DFT results

transition-state theory on HSE06-D3(BJ)//r²SCAN+rVV10 gives the reaction O-H* + Ru(EtCp)2 → O-Ru(EtCp)* + EtCpH (Ru(EtCp)2 = bis(ethylcyclopentadienyl)ruthenium) at a full inhibitor layer of bis(dimethylamino)dimethylsilane (bound by SiMe2(NMe2)2 + H* → SiC4H12N* + C2H7N; 2.3 per nm²), less one molecule per cell, on monoclinic ZrO₂(1̄11), hydroxylated (4.5 bridging OH per nm²) (lateral cell area 1.33 nm², under 10 Pa of gas) (remark: not checked against measurements; with estimated vibrations) a log10(net TOF / s⁻¹) at 150 °C, without competing reactions of -21.4, a log10(net TOF / s⁻¹) at 250 °C, without competing reactions of -17.1 and a log10(net TOF / s⁻¹) at 350 °C, without competing reactions of -14.6. a collision-limit estimate on PBE0-D3(BJ) with Lindemann falloff gives the gas-phase reaction Mo(N(CH3)2)4 → Mo(N(CH3)2)3(CH3N) + CH3 (remark: not checked against measurements) a log10 of the upper-bound first-order rate constant (s⁻¹) at 300 °C under 100 Pa of N₂ of 4.1.